First-principles data

compound & symmetry & theory & result \\
\hline
La2O6W & P2/c, #13 & r2SCAN & electron mass (at 8° from [10−1]) 3.4 m_e; electron mass (along b) 4.2 m_e; electron mass (at 21° from the normal to the bc plane) 11 m_e \\
ordered PbTe0.5S0.5 & R-3m, #166 & r2SCAN+rVV10 & electron mass (in the ab plane) 0.19 m_e; electron mass (along c) 0.16 m_e \\
AlMnO8Pa2 & C2/m, #12 & r2SCAN & electron mass (along b) 0.93 m_e; electron mass (along a) 8.7 m_e \\
Br2I4K2Th & C2/m, #12 & r2SCAN+rVV10 & electron mass (along b) 9.4 m_e; electron mass (at 16° from the normal to the ab plane) 11 m_e; electron mass (at 16° from a) 22 m_e \\
GePtS3 & C2/m, #12 & r2SCAN+rVV10 & electron mass (along b) 0.30 m_e; electron mass (at 7° from the normal to the ab plane) 0.39 m_e; electron mass (at 7° from a) 0.55 m_e \\
Hg2IrBr8 & C2/m & r2SCAN+rVV10 & electron mass (at 14° from the normal to the bc plane) 3.9 m_e; electron mass (along b) 12 m_e; electron mass (at 14° from c) 41 m_e \\
AgIO6Pd & P-31c, #163 & r2SCAN & electron mass (in the ab plane) 1.3 m_e; electron mass (along c) 1.5 m_e \\
AgAuF6Ni & P-31c, #163 & r2SCAN+U & electron mass (in the ab plane) 8.6 m_e \\
Cs2Cu2S4Ti & P42/mcm, #132 & r2SCAN+rVV10 & electron mass (in the ab plane) 0.73 m_e; electron mass (along c) 1.6 m_e \\
C17H14O2 & Cc, #9 & r2SCAN+rVV10 & electron mass (at 6° from c) 4.7 m_e; electron mass (at 6° from the normal to the bc plane) 9.6 m_e; electron mass (along b) 10 m_e \\
AcN3Zn3 & P63/m, #176 & r2SCAN & electron mass (in the ab plane) 0.29 m_e; electron mass (along c) 0.17 m_e \\
C16H15N3O2S & P-1, #2 & r2SCAN+rVV10 & electron mass (at 2° from [1−11]) 0.66 m_e; electron mass (at 3° from [1−1−1]) 12 m_e \\
C8H12ClN3O3S & P21, #4 & r2SCAN+rVV10 & electron mass (at 4° from a) 4.3 m_e; electron mass (along b) 16 m_e; electron mass (at 4° from the normal to the ab plane) 22 m_e \\
BeBr5CaK & C2/c, #15 & r2SCAN+rVV10 & electron mass (along b) 0.41 m_e; electron mass (at 14° from the normal to the ab plane) 0.47 m_e; electron mass (at 14° from a) 0.51 m_e \\
C21H14F2OS & P21, #4 & r2SCAN+rVV10 & electron mass (at 3° from [101]) 1.6 m_e; electron mass (along [10−1]) 4.8 m_e; electron mass (along b) 6.6 m_e \\
Cl6FeTh & C2/c, #15 & r2SCAN+U+rVV10 & electron mass (along a) 13 m_e \\
Cl6InKV & P-31c, #163 & r2SCAN+U+rVV10 & electron mass (in the ab plane) 1.1 m_e; electron mass (along c) 1.8 m_e \\
Ba2InO11V3 & P21/c, #14 & r2SCAN & electron mass (along b) 4.5 m_e; electron mass (at 2° from c) 8.2 m_e; electron mass (at 2° from the normal to the bc plane) 42 m_e \\
0D Cs3I9Sb2 & - & r2SCAN+rVV10 & electron mass (in the ab plane) 0.27 m_e; electron mass (along c) 1.1 m_e \\
Bi2CaLi4 & R-3m, #166 & r2SCAN & electron mass (in the ab plane) 0.49 m_e; electron mass (along c) 0.25 m_e \\
CDy2F2 & P-3m1, #164 & r2SCAN & electron mass (in the ab plane) 0.46 m_e; electron mass (along c) 0.85 m_e \\
C17H10ClF4N3 & P-1, #2 & r2SCAN+rVV10 & electron mass (at 32° from the normal to the bc plane) 9.5 m_e; electron mass (at 15° from [1−11]) 20 m_e; electron mass (at 12° from b) 37 m_e \\
C14H10AgN5O3S2 & P2/c, #13 & r2SCAN+rVV10 & electron mass (at 4° from the normal to the bc plane) 3.4 m_e; electron mass (at 4° from c) 6.8 m_e; electron mass (along b) 20 m_e \\
zavaritskite (BiFO) & - & r2SCAN & electron mass (in the ab plane) 0.43 m_e; electron mass (along c) 1.0 m_e \\
BrK2ORb & P4/mmm, #123 & r2SCAN+rVV10 & electron mass (in the ab plane) 0.40 m_e; electron mass (along c) 0.37 m_e \\
Ag4HfSe4 & I-42m, #121 & r2SCAN+rVV10 & electron mass (in the ab plane) 0.27 m_e; electron mass (along c) 0.32 m_e \\
Ag2NiCl4 & Cmmm & r2SCAN+U & electron mass (along c) 2.1 m_e; electron mass (along a) 21 m_e \\
AlO24P6Ta3 & R3, #146 & r2SCAN & electron mass (in the ab plane) 6.6 m_e; electron mass (along c) 5.8 m_e \\
barium monoferrite (BaFe2S4) & I4/m, #87 & r2SCAN & electron mass (in the ab plane) 3.0 m_e; electron mass (along c) 3.0 m_e \\
Cl6F2Ir & P21/c, #14 & r2SCAN+rVV10 & electron mass (at 21° from the normal to the bc plane) 2.9 m_e; electron mass (along b) 10 m_e \\
C11H16N4O & P-1 & r2SCAN+rVV10 & electron mass (at 27° from the normal to the ac plane) 2.0 m_e; electron mass (at 8° from [111]) 2.9 m_e; electron mass (at 27° from the normal to the bc plane) 13 m_e \\
AgK5O2Se & P4/mmm, #123 & r2SCAN+rVV10 & electron mass (in the ab plane) 1.0 m_e; electron mass (along c) 2.1 m_e \\